Computed values

[DFT (r2SCAN)] InGaZnO4 in the amorphous phase, In atom (bonded to 5 O; 3.87 Å from the defect) at an O vacancy holding one H (charge +1; as H on metal; the missing O was bonded to 1 In, 2 Ga and 1 Zn; nearest metals Ga at 1.8 Å, Zn at 2.1 Å, In at 2.3 Å, Ga at 2.3 Å and Ga at 3.4 Å) (remark: not checked against measurements; a learned potential made the glass; without the cell's charged background, about 0.2 eV higher per unit of positive charge; with the core hole its sign may differ): In 1s XPS binding energy shift (initial-state approximation) referenced to the mean of all In sites in the defect-free film = 0.28 eV, initial-state ΔBE(In 1s) vs. the same atom without the defect = -0.05 eV
[rev-vdW-DF2] (110)-oriented RhAl with Al(N(CH3)2)2F adsorbed on its Al/Rh-terminated surface (remark: this method missed its lab check on binding energies): G_ads (harmonic), 10 Pa, 200 °C = -1.18 eV, G_ads (harmonic), 10 Pa, 300 °C = -0.87 eV, G_ads (harmonic), 10 Pa, 400 °C = -0.56 eV
[scalar-relativistic MP2] an isolated pair of neutral Si and Ti atoms, lowest electronic state found, relative to the separate atoms (remark: not checked against measurements; less sure, as one determinant describes the pair poorly): two-body interaction energy at 0.9 Å separation = 113.0 eV
[rev-vdW-DF2] CH3 adlayer on the Co/Si-terminated CoSi2(110) surface, 1.21 nm² cell (remark: not checked against measurements): average E_ads at 11.5 adsorbates/nm², negative for exothermic adsorption = -1.68 eV
[DFT (r2SCAN)] Ga2O3 in the amorphous phase, O atom (bonded to 3 Ga at 1.85 to 1.89 Å), defect-free, quenched sample 4 (remark: such values missed their lab check; a learned potential made the glass): ¹⁷O quadrupole coupling C_Q (eQV_zz/h) = 5.48 MHz, quadrupolar asymmetry parameter ηQ = 0.32
[LAK on r2SCAN geometries] amorphous In-Ga-Zn-O (In:Ga:Zn = 1:1:4), Zn atom (bonded to 4 O; 3.05 Å from the defect) at an O vacancy holding one H (charge -1; as H on metal; the missing O was bonded to 1 In, 1 Ga and 2 Zn; nearest metals Zn at 1.6 Å, In at 1.6 Å, Zn at 2.1 Å, Zn at 2.4 Å and Ga at 2.9 Å) (remark: such values missed their lab check; a learned potential made the glass; it may ionize in a larger cell; metals trap two of the electrons, and in HSE06 such forms are almost never as stable as charge +1): ⁶⁷Zn C_Q = 14.5 MHz
[rev-vdW-DF2] substitutional C on the Si site 2.8 Å below the Si/Ti-terminated C54-TiSi2(131) surface, axes a < b < c, C relaxes off the site: C height above the topmost atoms of the clean surface = -3.23 Å, off-site displacement of C = 1.75 Å, nearest-neighbor C–Si distance = 1.92 Å, nearest-neighbor C–Ti distance = 2.36 Å, q_Bader(C) = -2.32 e, largest host-lattice atomic displacement u_max = 0.30 Å
[a collision-limit estimate on ωB97M-V//PBE0-D3(BJ)] the gas-phase reaction GaH2(CF3) → GaH2 + CF3 (remark: not checked against measurements): upper-bound log10 k(p→∞) at 200 °C, with k in s⁻¹ = -16.9, upper-bound log10 k(p→∞) at 300 °C, with k in s⁻¹ = -10.9, upper-bound log10 k(p→∞) at 400 °C, with k in s⁻¹ = -6.7
[r2SCAN+rVV10] H2S adsorbed on hydroxylated monoclinic ZrO2(-111), with 2.3 terminal OH, 2.3 bridging OH and 2.3 H2O per nm², coverage 0.75 per nm², intact: adsorbate net charge from Bader analysis = 0.06 e, adsorption-induced vacuum level shift = -0.27 eV
[ωB97X-D3(BJ)] gas-phase protonolysis TS for Zn(CH3)2 + N2H4 → Zn(NH2NH)(CH3) + CH4, singlet path: imaginary frequency magnitude = 1542 cm^-1, length of the additional Zn-H bond between the two reactants = 1.86 Å, MBO of the extra Zn–H bond between the two reactants = 0.15, total Hirshfeld charge of the reactant 1 fragment = 0.07 e
[HSE06 on r2SCAN geometries] amorphous Ga-Zn oxide (Ga:Zn = 1:1), Zn atom (bonded to 4 O; 3.65 Å from the defect) (the higher in coupling of 2 such) at an O vacancy holding two H (charge +2; as one H on metal and a hydroxyl; the missing O was bonded to 2 Ga and 2 Zn; nearest metals Ga at 1.8 Å, Zn at 2.6 Å, Zn at 2.9 Å, Ga at 3.0 Å and Zn at 3.1 Å) (remark: such values missed their lab check; a learned potential made the glass): ⁶⁷Zn C_Q = -11.0 MHz
[ωB97M-V/C-PCM//B3LYP-D4] aqueous cleavage of the Si-O bond of SiF2-O in the ring SiF2O(SiH2O) (a cluster model of strained SiO2) by F⁻, 3 further explicit waters, etchant at 1 mol/L, associative path (remark: this method missed its lab check; the change with temperature is unreliable; rough, as its top isn't a saddle): log10 k (Eyring, per bond, k in s⁻¹, 80 °C, 1 M etchant) = 5.0
[r2SCAN+rVV10] HNMe2 adsorbed on α-cristobalite SiO2(101) with 2.4 OSiMe3 and 2.4 OH per nm², coverage 0.61 per nm², intact (remark: distant slab atoms move, so it may depend on the cell's size; one of several forms of this termination): O-H(surf)···N hydrogen bond length (shortest, H···N) = 1.60 Å, largest change in C–N bond distance upon adsorption = 0.013 Å
[ωB97M-V//ωB97X-D3(BJ)] the gas-phase ion-pair formation e⁻ + GaCl2(dmae) → GaCl(dmae)⁺ + Cl⁻ + e⁻, dmae: 2-dimethylaminoethoxo (remark: not checked against measurements): 0 K thermochemical threshold energy = 7.06 eV
[r2SCAN+rVV10] a free-standing (101) film of 8 cation layers cut from polar orthorhombic (Pca21) Hf0.5Zr0.5O2, polar axis c, Hf and Zr in alternate planes, with 1 × (F⁻ added on the positive face and H⁺ added on the negative face) per 37 Å² cell (remark: not checked against measurements): surface stress fxx (x along the 5.04 Å cell edge, tensile > 0) = 0.88 N/m, surface stress in the in-plane direction orthogonal to the 5.04 Å edge of the surface cell (positive values tensile) = 5.50 N/m, abs. shear surface stress (along the 5.04 Å cell axis) = 1.40 N/m
[B2GP-PLYP-D3(BJ)//ωB97X-D3(BJ)] the gas-phase dissociative electron attachment e⁻ + SnBr2I → SnBr2⁻ + I (remark: not checked against measurements): 0 K thermochemical threshold energy = -0.81 eV